Relaxed structures from a DFT study of these cases:
- a regular Ge-Ge bond with added 2 H near the interface of GeO2 on Ge(001) (model 2)
- a regular Ge-Ge bond near the interface of GeO2 on Ge(001) (model 2)

They can include metastable forms and reference structures, such as a clean host or a free molecule. Learned potentials proposed many of the starting structures, and made any amorphous part.

A periodic cell (Ge124H6O64, charge +1, net moment 1 μB), relaxed in r2SCAN:
194
Lattice="11.3532 0 0 0 11.3532 0 -0.3471 0.6245 28.2975" pbc="T T T"
O 11.106 2.511 0.045
Ge 4.567 4.309 0.059
O 6.198 8.158 0.095
Ge 7.63 1.663 0.15
O 0.698 8.412 0.174
O 3.974 9.78 0.294
O 9.864 10.168 0.861
O 9.53 4.469 1.036
Ge 5.196 8.954 1.304
Ge 2.905 5.685 1.397
Ge 5.855 2.822 1.518
Ge 11.072 9.017 1.525
Ge 8.394 5.709 1.615
Ge 8.704 11.338 1.6
Ge 2.245 0.748 1.715
Ge 0.373 2.434 1.715
Ge 1.369 4.402 2.82
Ge 4.116 7.271 2.82
Ge 9.809 7.306 2.818
Ge 6.904 10.139 2.784
Ge 4.188 1.634 2.925
Ge 6.96 4.379 3.046
Ge 1.29 10.228 2.984
Ge 9.917 1.499 3.093
Ge 11.257 5.851 4.216
Ge 8.325 8.674 4.242
Ge 5.574 0.168 4.319
Ge 5.542 5.898 4.34
Ge 2.714 8.688 4.282
Ge 8.452 2.987 4.393
Ge 2.8 3.093 4.351
Ge 11.263 0.127 4.551
Ge 9.881 4.448 5.731
Ge 1.285 7.267 5.705
Ge 7.003 7.272 5.75
Ge 4.16 10.088 5.728
Ge 1.385 1.633 5.784
Ge 6.981 1.582 5.768
Ge 4.147 4.492 5.8
Ge 9.742 10.048 5.775
Ge 2.769 0.175 7.179
Ge -0.063 3.039 7.185
Ge 5.573 3.028 7.186
Ge 8.439 5.845 7.161
Ge 2.706 5.887 7.192
Ge 5.583 8.684 7.171
Ge 11.207 8.65 7.174
Ge 8.386 11.508 7.201
Ge 4.155 1.601 8.615
Ge 9.841 1.598 8.568
Ge 7 4.444 8.587
Ge 1.319 4.45 8.626
Ge 9.83 7.24 8.628
Ge 4.16 7.28 8.593
Ge 1.294 10.123 8.551
Ge 6.977 10.102 8.617
Ge 8.419 3.013 9.997
Ge 5.567 5.84 10.04
Ge 2.737 8.72 9.973
Ge 8.394 8.663 10.037
Ge -0.093 11.546 10.021
Ge 5.573 11.529 10.038
Ge 2.731 3.019 10.057
Ge -0.087 5.847 10.071
Ge 6.983 1.621 11.418
Ge 9.827 4.404 11.435
Ge 1.381 7.301 11.414
Ge 4.128 10.116 11.424
Ge 9.84 10.095 11.406
Ge 1.311 1.606 11.489
Ge 4.148 4.429 11.489
Ge 6.961 7.266 11.478
Ge -0.025 8.718 12.817
Ge 8.372 11.497 12.787
Ge -0.129 3.028 12.924
Ge 5.56 2.981 12.911
Ge 8.415 5.82 12.86
Ge 2.775 5.919 12.911
Ge 5.481 8.669 12.898
Ge 2.78 11.54 12.893
Ge 9.749 1.521 14.229
Ge 9.936 7.255 14.156
Ge 6.888 10.171 14.209
Ge 6.981 4.411 14.29
Ge 1.286 4.556 14.281
Ge 1.39 10.096 14.287
Ge 4.179 1.546 14.392
Ge 4.129 7.299 14.484
Ge 8.289 8.559 15.361
Ge 8.309 2.906 15.637
Ge 2.728 3.116 15.597
Ge -0.072 11.528 15.582
Ge -0.161 5.937 15.796
Ge 5.971 6.123 15.774
O 7.391 7.159 15.928
Ge 2.668 8.724 15.911
Ge 5.598 11.435 15.886
H 3.578 3.971 16.548
Ge 0.999 1.962 16.842
Ge 9.901 4.177 16.919
O 8.821 9.293 16.871
Ge 6.988 1.613 17.225
Ge 1.011 7.51 17.339
Ge 4.377 9.774 17.323
Ge 10.329 10.094 17.291
O -0.15 3.12 17.508
O 5.891 5.652 17.498
O 5.184 8.178 17.479
H 3.416 0.427 17.552
O 5.805 2.687 18.049
O 0.004 8.828 17.981
Ge 2.392 1.084 18.513
O 9.056 4.425 18.451
O 9.91 11.262 18.533
Ge 5.703 6.988 18.64
O 1.636 6.661 18.77
H 4.128 10.124 18.787
Ge 8.27 0.442 18.945
O 7.255 10.332 18.966
O 3.263 2.388 19.331
Ge 4.984 2.471 19.58
O 1.753 11.167 19.551
O 6.964 7.646 19.669
O 4.581 6.32 19.82
Ge 9.75 4.357 20.049
O 5.486 0.894 20.169
O 10.669 5.843 20.24
H 8.4 1.114 20.309
Ge 1.062 5.985 20.29
Ge 7.311 9.235 20.315
O 10.725 2.947 20.451
O 1.734 4.38 20.583
O 5.355 3.669 20.776
O 8.335 4.139 21.028
O 8.886 9.122 21.013
Ge 5.067 5.337 21.189
Ge 1.101 11.346 21.174
O 10.75 11.089 21.349
Ge 0.812 3.144 21.437
O 1.599 1.608 21.635
O 6.301 9.961 21.575
O 1.494 6.993 21.651
Ge 5.697 11.59 21.775
O 6.469 5.939 22.035
O 1.814 10.029 22.038
O 3.774 5.42 22.346
O 3.956 8.32 22.317
Ge 9.772 9.975 22.266
Ge 7.852 4.971 22.474
Ge 2.93 6.909 22.644
O 6.552 1.457 22.66
O 4.219 11.334 22.657
O 9.235 5.92 22.945
Ge 3.326 9.865 22.862
O 0.383 3.683 23.039
O 10.432 8.627 23.15
O 8.785 10.981 23.304
O 7.462 3.896 23.78
Ge 9.38 7.405 23.84
O 7.734 8.018 23.976
Ge 6.71 2.375 24.137
O 0.549 11.098 24.195
H 1.227 10.416 24.343
O 2.625 6.95 24.367
O 2.951 9.739 24.584
O 2.512 2.713 24.724
Ge 0.865 3.306 24.675
O 5.285 2.79 25.046
Ge 8.442 11.239 25.001
O 7.822 1.514 25.171
O 10.258 7.121 25.306
O 5.108 8.132 25.323
Ge 3.356 8.201 25.363
Ge 6.815 8.511 25.386
O -0.166 2.138 25.47
O 0.708 4.828 25.485
O 7.116 10.23 25.566
Ge 0.079 11.775 25.731
Ge 3.785 2.731 25.914
O 9.822 11.137 26.08
Ge 10.756 5.724 26.2
O 9.343 4.734 26.526
O 7.527 7.559 26.669
O 3.825 1.287 26.919
O 2.548 8.119 26.893
O 3.504 4.119 26.953
O 1.256 11.331 26.952
H 6.603 1.787 27.188
O 5.342 6.082 27.614
O 0.103 6.398 27.645
Ge 2.666 11.775 27.936
Ge 9.157 3.861 28.04
Ge 6.607 7.209 28.117
Ge 1.312 7.607 28.062

A periodic cell (Ge124H6O64), relaxed in r2SCAN:
194
Lattice="11.3532 0 0 0 11.3532 0 -0.3471 0.6245 28.2975" pbc="T T T"
O 11.109 2.513 0.042
Ge 4.581 4.328 0.083
O 6.254 8.189 0.107
Ge 7.631 1.659 0.171
O 0.761 8.483 0.212
O 4.009 9.784 0.276
O 9.869 10.171 0.869
O 9.538 4.463 1.054
Ge 5.219 8.961 1.309
Ge 2.897 5.686 1.398
Ge 5.861 2.829 1.534
Ge 8.405 5.711 1.629
Ge 11.082 9.034 1.55
Ge 8.708 11.337 1.618
Ge 2.249 0.737 1.716
Ge 0.379 2.427 1.716
Ge 1.371 4.394 2.829
Ge 4.124 7.271 2.813
Ge 9.823 7.305 2.829
Ge 6.913 10.137 2.803
Ge 4.191 1.628 2.931
Ge 1.298 10.231 3.01
Ge 9.927 1.498 3.104
Ge 6.97 4.381 3.061
Ge 11.262 5.842 4.226
Ge 5.577 0.166 4.329
Ge 5.542 5.898 4.344
Ge 2.725 8.678 4.283
Ge 8.332 8.666 4.253
Ge 8.458 2.984 4.401
Ge 2.805 3.086 4.358
Ge 11.266 0.13 4.566
Ge 9.893 4.432 5.745
Ge 1.299 7.254 5.715
Ge 4.172 10.07 5.734
Ge 1.397 1.621 5.802
Ge 6.992 1.574 5.781
Ge 4.156 4.482 5.81
Ge 7.012 7.258 5.76
Ge 9.753 10.036 5.79
Ge -0.055 3.022 7.192
Ge 5.583 3.022 7.188
Ge 8.443 5.825 7.161
Ge 2.712 5.871 7.199
Ge 11.214 8.633 7.173
Ge 5.591 8.671 7.174
Ge 2.777 11.502 7.175
Ge 8.392 11.495 7.205
Ge 4.17 1.572 8.603
Ge 9.85 1.577 8.585
Ge 1.325 4.428 8.639
Ge 7.018 4.423 8.606
Ge 9.839 7.214 8.628
Ge 4.175 7.26 8.602
Ge 1.309 10.091 8.564
Ge 6.99 10.084 8.628
Ge 2.741 2.977 10.031
Ge 8.43 2.988 10.008
Ge 5.583 5.825 10.038
Ge 8.406 8.636 10.026
Ge 2.746 8.685 9.977
Ge -0.083 11.517 10.018
Ge 5.583 11.522 10.024
Ge -0.098 5.814 10.067
Ge 7.003 1.585 11.438
Ge 1.39 7.237 11.411
Ge 4.149 10.099 11.41
Ge 9.86 10.05 11.405
Ge 1.321 1.581 11.491
Ge 4.179 4.364 11.456
Ge 9.821 4.382 11.471
Ge 6.986 7.244 11.489
Ge -0.015 8.654 12.798
Ge 8.389 11.445 12.78
Ge -0.114 2.998 12.93
Ge 5.589 2.971 12.915
Ge 2.774 5.799 12.854
Ge 8.402 5.79 12.893
Ge 5.513 8.681 12.864
Ge 2.793 11.514 12.87
Ge 9.755 1.483 14.222
Ge 9.945 7.218 14.181
Ge 1.397 10.049 14.239
Ge 1.321 4.478 14.331
Ge 4.121 7.235 14.325
Ge 6.917 10.15 14.252
Ge 4.179 1.548 14.361
Ge 6.955 4.409 14.377
Ge 8.298 8.495 15.397
Ge -0.075 11.454 15.542
Ge 8.345 2.889 15.653
Ge 2.748 3.024 15.669
Ge -0.125 5.887 15.809
Ge 5.891 6.21 15.771
Ge 2.684 8.608 15.764
O 7.453 7.03 15.931
Ge 5.604 11.521 15.853
H 5.732 8.6 16.318
H 3.602 3.883 16.61
Ge 1.087 1.75 16.896
Ge 10.02 4.061 16.934
O 8.856 9.15 16.945
Ge 4.606 9.519 16.899
Ge 6.998 1.628 17.251
Ge 1.067 7.493 17.307
Ge 10.339 10.032 17.261
O -0.056 2.966 17.512
O 5.425 6.136 17.495
O 0.12 8.857 17.962
O 5.827 2.675 18.141
O 3.039 10.794 18.375
O 9.173 4.294 18.471
O 9.946 11.219 18.506
O 4.568 8.767 18.557
O 1.714 6.681 18.756
Ge 8.312 0.427 18.927
Ge 2.058 0.841 18.912
Ge 5.382 7.239 18.867
O 7.265 10.346 18.966
H 3.238 10.154 19.074
O 3.195 2.198 19.216
Ge 4.886 2.349 19.584
O 6.865 7.676 19.717
O 4.443 6.282 19.995
Ge 9.847 4.312 20.075
O 5.393 0.806 20.244
O 10.757 5.812 20.215
H 8.46 1.098 20.291
Ge 1.15 5.998 20.27
Ge 7.31 9.258 20.323
O 10.862 2.957 20.57
O 1.854 4.405 20.589
O 5.191 3.552 20.805
O 8.409 4.079 21.023
O 8.922 9.175 20.962
Ge 1.137 11.56 21.11
Ge 5.007 5.216 21.256
O 10.828 11.113 21.381
Ge 0.933 3.255 21.562
O 6.366 9.972 21.634
O 1.549 6.998 21.65
O 2.083 10.19 21.673
Ge 5.74 11.586 21.855
O 1.618 1.701 21.952
O 6.462 5.815 22.004
Ge 9.809 9.994 22.241
O 3.971 8.3 22.346
Ge 7.886 4.923 22.447
O 3.791 5.36 22.495
O 6.607 1.508 22.651
Ge 2.961 6.877 22.679
Ge 3.35 9.874 22.82
O 9.233 5.947 22.851
O 4.37 11.277 22.887
O 0.543 3.95 23.116
O 10.431 8.621 23.12
O 8.814 10.985 23.293
O 7.562 3.885 23.801
Ge 9.376 7.397 23.8
O 7.724 7.993 23.962
O 0.568 11.017 24.139
Ge 6.768 2.381 24.156
H 1.253 10.345 24.331
O 2.631 6.917 24.399
O 2.818 9.687 24.498
Ge 0.933 3.368 24.724
O 2.557 2.723 24.776
O 5.338 2.817 25.048
Ge 8.495 11.232 24.996
O 7.858 1.499 25.19
O 10.285 7.071 25.235
O -0.141 2.126 25.327
O 5.083 8.247 25.306
Ge 3.327 8.215 25.354
Ge 6.814 8.516 25.373
O 7.177 10.22 25.569
Ge 0.138 11.777 25.649
O 0.748 4.793 25.693
Ge 3.849 2.745 25.942
O 9.89 11.145 26.054
Ge 10.746 5.739 26.24
O 9.328 4.753 26.552
O 7.509 7.54 26.645
O 2.532 8.158 26.887
O 1.337 11.376 26.865
O 3.893 1.312 26.958
O 3.555 4.143 26.957
H 6.616 1.789 27.2
O 5.324 6.133 27.639
O 0.012 6.523 27.664
Ge 2.699 11.784 27.932
Ge 9.153 3.858 28.059
Ge 6.626 7.224 28.127
Ge 1.309 7.643 28.076

A periodic cell (Ge124H6O64), relaxed in r2SCAN:
194
Lattice="11.3532 0 0 0 11.3532 0 -0.3471 0.6245 28.2975" pbc="T T T"
O 11.101 2.519 0.049
Ge 4.557 4.319 0.084
O 6.202 8.17 0.09
Ge 7.62 1.674 0.175
O 0.684 8.43 0.173
O 3.985 9.794 0.298
O 9.858 10.18 0.864
O 9.531 4.488 1.036
Ge 5.205 8.964 1.309
Ge 2.896 5.698 1.409
Ge 5.849 2.837 1.538
Ge 11.067 9.034 1.533
Ge 8.393 5.718 1.638
Ge 8.701 11.349 1.613
Ge 2.246 0.761 1.726
Ge 0.372 2.445 1.721
Ge 1.364 4.411 2.828
Ge 4.121 7.282 2.821
Ge 9.81 7.319 2.829
Ge 6.906 10.148 2.792
Ge 4.186 1.646 2.94
Ge 1.291 10.237 2.989
Ge 9.919 1.51 3.1
Ge 6.96 4.389 3.066
Ge 11.256 5.862 4.22
Ge 8.323 8.686 4.247
Ge 5.574 0.179 4.321
Ge 5.54 5.914 4.347
Ge 2.717 8.697 4.276
Ge 8.453 2.996 4.399
Ge 2.799 3.109 4.356
Ge 11.263 0.139 4.553
Ge 9.888 4.454 5.735
Ge 1.291 7.276 5.706
Ge 4.164 10.092 5.723
Ge 1.391 1.642 5.787
Ge 6.985 1.59 5.773
Ge 4.147 4.503 5.808
Ge 7.005 7.284 5.755
Ge 9.745 10.057 5.781
Ge 8.439 5.852 7.146
Ge 2.776 0.18 7.16
Ge 8.389 0.167 7.197
Ge -0.056 3.048 7.179
Ge 5.577 3.042 7.177
Ge 2.705 5.9 7.19
Ge 5.586 8.702 7.164
Ge 11.208 8.657 7.161
Ge 1.303 10.128 8.537
Ge 4.167 1.597 8.597
Ge 9.847 1.608 8.568
Ge 1.32 4.457 8.631
Ge 7.011 4.453 8.582
Ge 9.831 7.241 8.614
Ge 4.168 7.296 8.585
Ge 6.982 10.119 8.621
Ge 2.742 8.735 9.947
Ge 2.743 3.01 10.02
Ge 8.428 3.027 9.983
Ge 5.578 5.858 10.008
Ge 8.401 8.668 10.009
Ge -0.083 11.55 9.995
Ge 5.583 11.559 10.028
Ge -0.107 5.848 10.054
Ge 7.009 1.643 11.427
Ge 4.184 4.412 11.434
Ge 1.381 7.298 11.371
Ge 4.139 10.13 11.402
Ge 9.855 10.087 11.38
Ge 1.32 1.61 11.466
Ge 9.815 4.409 11.456
Ge 6.977 7.274 11.464
Ge 2.77 5.867 12.796
Ge -0.014 8.709 12.778
Ge 5.505 8.695 12.848
Ge 8.396 11.489 12.751
Ge -0.12 3.02 12.902
Ge 5.605 3.044 12.907
Ge 8.393 5.829 12.874
Ge 2.792 11.561 12.855
Ge 9.757 1.51 14.214
Ge 1.308 4.554 14.237
Ge 9.974 7.224 14.153
Ge 1.4 10.093 14.232
Ge 6.869 10.226 14.203
Ge 4.205 1.598 14.322
Ge 4.048 7.321 14.334
Ge 6.975 4.475 14.409
Ge 8.382 8.649 15.282
Ge 2.774 3.142 15.528
Ge -0.034 11.527 15.54
Ge 8.365 2.908 15.663
Ge -0.083 5.914 15.797
Ge 5.799 6.263 15.821
Ge 2.742 8.79 15.837
Ge 5.509 11.486 15.87
O 7.53 7.128 16.107
H 3.622 3.996 16.485
Ge 1.193 1.849 16.795
Ge 4.992 9.183 16.77
O 8.886 9.294 16.836
Ge 10.088 4.053 16.917
H 7.614 7.269 17.068
Ge 6.985 1.607 17.206
Ge 1.12 7.526 17.296
Ge 10.404 10.102 17.285
O 0.02 2.981 17.53
O 5.554 6.087 17.579
O 0.047 8.796 17.945
O 5.877 2.728 18.111
H 3.638 11.246 18.05
O 9.193 4.349 18.419
Ge 2.522 0.833 18.51
O 4.501 8.706 18.505
O 9.912 11.217 18.543
O 1.699 6.64 18.738
Ge 5.291 7.213 18.938
Ge 8.263 11.751 18.915
O 7.269 10.271 18.961
O 3.277 2.249 19.297
O 1.458 11.236 19.537
Ge 4.986 2.417 19.585
O 6.818 7.642 19.717
Ge 9.806 4.338 20.049
O 4.383 6.229 20.052
O 5.54 0.859 20.175
O 10.737 5.817 20.224
H 8.391 1.067 20.281
Ge 1.134 5.956 20.254
Ge 7.261 9.223 20.346
O 10.753 2.935 20.523
O 1.803 4.344 20.558
O 5.268 3.57 20.858
O 8.338 4.176 20.965
O 8.84 9.077 21.043
Ge 1.026 11.355 21.215
Ge 4.996 5.213 21.339
O 10.679 11.107 21.437
Ge 0.872 3.141 21.456
O 1.524 6.939 21.648
O 6.29 9.95 21.626
O 1.593 1.582 21.732
Ge 5.675 11.574 21.793
O 1.788 10.003 21.994
O 6.432 5.845 22.095
Ge 9.714 9.946 22.295
O 3.936 8.28 22.351
Ge 7.868 4.926 22.46
O 3.756 5.341 22.554
O 4.166 11.317 22.617
O 6.52 1.423 22.707
Ge 2.915 6.864 22.697
Ge 3.288 9.839 22.838
O 9.228 5.906 22.925
O 0.482 3.76 23.043
O 10.405 8.604 23.164
O 8.724 10.931 23.35
O 7.559 3.816 23.759
Ge 9.361 7.375 23.849
O 7.712 7.981 23.994
Ge 6.718 2.354 24.165
O 0.551 11.046 24.215
O 2.56 6.977 24.407
H 1.26 10.4 24.384
O 2.943 9.749 24.573
Ge 0.892 3.311 24.679
O 2.526 2.692 24.757
Ge 8.43 11.211 25.048
O 5.302 2.85 25.052
O 7.794 1.48 25.222
O 10.254 7.088 25.302
O 5.087 8.127 25.326
O -0.175 2.128 25.406
Ge 3.335 8.22 25.378
Ge 6.8 8.481 25.407
O 0.723 4.805 25.538
O 7.119 10.192 25.627
Ge 0.085 11.777 25.726
Ge 3.807 2.744 25.936
O 9.832 11.141 26.1
Ge 10.759 5.71 26.221
O 9.341 4.725 26.535
O 7.513 7.52 26.68
O 3.861 1.297 26.934
O 2.537 8.162 26.911
O 1.274 11.373 26.95
O 3.505 4.128 26.969
H 6.593 1.808 27.21
O 5.324 6.097 27.637
O 0.096 6.415 27.653
Ge 2.683 11.796 27.949
Ge 9.147 3.866 28.057
Ge 6.601 7.21 28.145
Ge 1.304 7.626 28.077

A periodic cell (Ge124H6O64), relaxed in r2SCAN:
194
Lattice="11.3532 0 0 0 11.3532 0 -0.3471 0.6245 28.2975" pbc="T T T"
O 11.126 2.509 0.058
Ge 4.583 4.312 0.097
O 6.216 8.156 0.1
Ge 7.647 1.662 0.181
O 0.718 8.426 0.189
O 4.003 9.782 0.305
O 9.884 10.167 0.875
O 9.554 4.474 1.046
Ge 5.223 8.954 1.319
Ge 2.922 5.688 1.419
Ge 5.874 2.823 1.546
Ge 11.093 9.022 1.547
Ge 8.417 5.707 1.645
Ge 8.726 11.336 1.622
Ge 2.268 0.749 1.742
Ge 0.395 2.433 1.731
Ge 1.39 4.398 2.838
Ge 4.144 7.271 2.834
Ge 9.836 7.304 2.838
Ge 6.929 10.134 2.8
Ge 4.212 1.631 2.951
Ge 1.315 10.224 3.004
Ge 9.943 1.497 3.11
Ge 6.985 4.375 3.072
Ge 11.281 5.846 4.231
Ge 5.6 0.163 4.333
Ge 2.741 8.682 4.291
Ge 8.348 8.67 4.255
Ge 8.477 2.982 4.408
Ge 2.824 3.093 4.365
Ge 5.565 5.899 4.353
Ge 11.286 0.125 4.564
Ge 9.914 4.436 5.746
Ge 1.316 7.258 5.719
Ge 4.191 10.074 5.737
Ge 1.416 1.624 5.797
Ge 7.012 1.574 5.784
Ge 4.174 4.489 5.815
Ge 7.032 7.264 5.764
Ge 9.769 10.04 5.789
Ge 2.801 0.162 7.17
Ge -0.031 3.027 7.189
Ge 5.604 3.028 7.185
Ge 8.467 5.833 7.158
Ge 2.732 5.879 7.2
Ge 11.231 8.64 7.171
Ge 5.612 8.678 7.175
Ge 8.415 11.5 7.206
Ge 1.329 10.106 8.546
Ge 4.194 1.583 8.601
Ge 9.874 1.585 8.579
Ge 1.347 4.436 8.639
Ge 7.04 4.434 8.595
Ge 9.859 7.222 8.626
Ge 4.196 7.269 8.599
Ge 7.011 10.092 8.628
Ge 2.769 2.99 10.029
Ge 8.456 3.004 9.993
Ge 5.61 5.837 10.029
Ge 8.428 8.644 10.023
Ge 2.765 8.708 9.956
Ge -0.056 11.526 10.007
Ge 5.61 11.537 10.021
Ge -0.076 5.826 10.063
Ge 7.037 1.605 11.425
Ge 4.209 4.383 11.449
Ge 1.409 7.272 11.388
Ge 4.168 10.112 11.393
Ge 9.887 10.06 11.394
Ge 1.346 1.59 11.478
Ge 9.839 4.395 11.462
Ge 7.006 7.255 11.486
Ge 2.804 5.85 12.815
Ge 0.003 8.668 12.797
Ge 5.527 8.698 12.848
Ge 8.427 11.464 12.759
Ge -0.091 3.008 12.907
Ge 5.634 2.996 12.905
Ge 8.425 5.804 12.892
Ge 2.816 11.522 12.857
Ge 9.797 1.485 14.212
Ge 9.969 7.225 14.185
Ge 1.42 10.064 14.236
Ge 6.952 10.162 14.213
Ge 4.219 1.562 14.325
Ge 1.343 4.53 14.255
Ge 4.145 7.258 14.323
Ge 6.995 4.423 14.39
Ge 8.322 8.518 15.383
Ge 8.4 2.892 15.644
Ge 2.795 3.104 15.551
Ge -0.024 11.483 15.552
Ge -0.088 5.883 15.79
Ge 5.914 6.23 15.777
Ge 2.693 8.622 15.774
Ge 5.662 11.545 15.82
O 7.463 7.075 15.965
H 5.762 8.601 16.286
H 3.643 3.944 16.516
Ge 1.184 1.826 16.797
Ge 10.086 4.044 16.933
O 8.854 9.272 16.887
Ge 4.661 9.525 16.862
Ge 7.048 1.647 17.245
Ge 1.078 7.474 17.313
Ge 10.374 10.067 17.28
O 0.026 2.97 17.523
O 5.385 6.187 17.486
O 0.07 8.797 17.941
H 3.634 11.284 18.041
O 5.885 2.748 18.09
O 9.197 4.29 18.446
Ge 2.513 0.864 18.536
O 4.552 8.838 18.535
O 9.946 11.225 18.53
O 1.702 6.632 18.754
Ge 8.316 0.428 18.945
Ge 5.334 7.292 18.859
O 7.278 10.341 18.977
O 3.292 2.279 19.293
Ge 5.001 2.461 19.577
O 1.52 11.222 19.582
O 6.824 7.691 19.709
O 4.423 6.331 20.009
Ge 9.831 4.309 20.067
O 5.554 0.91 20.183
O 10.752 5.796 20.234
H 8.462 1.108 20.302
Ge 1.147 5.954 20.277
Ge 7.273 9.259 20.338
O 10.802 2.916 20.521
O 1.831 4.352 20.592
O 5.3 3.65 20.804
O 8.385 4.127 21.013
O 8.854 9.113 21.034
Ge 5.043 5.302 21.278
Ge 1.054 11.361 21.252
O 10.704 11.121 21.45
Ge 0.902 3.141 21.479
O 6.313 9.993 21.628
O 1.544 6.959 21.652
O 1.633 1.588 21.754
Ge 5.691 11.612 21.796
O 6.493 5.896 22.039
O 1.804 10.014 22.046
Ge 9.725 9.962 22.299
O 3.967 8.317 22.358
Ge 7.888 4.943 22.464
O 3.815 5.395 22.511
O 4.186 11.349 22.629
O 6.528 1.472 22.705
Ge 2.949 6.897 22.687
O 9.252 5.917 22.936
Ge 3.32 9.867 22.865
O 0.485 3.753 23.061
O 10.415 8.619 23.166
O 8.738 10.951 23.354
O 7.525 3.873 23.783
Ge 9.38 7.387 23.857
O 7.733 7.996 24.005
Ge 6.727 2.383 24.175
O 0.565 11.065 24.233
O 2.592 6.992 24.399
H 1.269 10.413 24.396
O 2.982 9.768 24.601
Ge 0.906 3.318 24.699
O 2.541 2.7 24.769
O 5.317 2.845 25.087
Ge 8.442 11.23 25.051
O 7.817 1.504 25.215
O 10.273 7.098 25.31
O 5.113 8.125 25.343
O -0.157 2.14 25.437
Ge 3.362 8.225 25.386
Ge 6.823 8.494 25.421
O 0.742 4.819 25.546
O 7.133 10.209 25.632
Ge 0.097 11.786 25.748
Ge 3.816 2.741 25.955
O 9.839 11.153 26.11
Ge 10.775 5.719 26.23
O 9.363 4.726 26.545
O 7.539 7.532 26.691
O 3.867 1.289 26.946
O 2.559 8.148 26.916
O 3.511 4.122 26.992
O 1.281 11.37 26.971
H 6.619 1.792 27.217
O 5.358 6.079 27.642
O 0.108 6.42 27.666
Ge 2.696 11.785 27.964
Ge 9.173 3.857 28.063
Ge 1.33 7.618 28.088
Ge 6.626 7.201 28.151
